Calculated properties

Hg3Se2Te (P3m1) by DFT-PBEsol -> Hill shear modulus 13.87 GPa, isotropic Young's modulus in the Voigt–Reuss–Hill (VRH) scheme 37.91 GPa, second-order elastic constant C$_{11}$ 70.89 GPa, second-order elastic constant C$_{12}$ 37.81 GPa, second-order elastic constant C$_{13}$ 33.39 GPa, second-order elastic constant C$_{33}$ 76.23 GPa
Rh2Ga2Ge (P-3m1), on the lattice of Co2Ga2Ge by DFT-HSE06 -> frequency of the lowest Γ-point optical mode (negative values denote imaginary frequencies) 159.0 cm⁻¹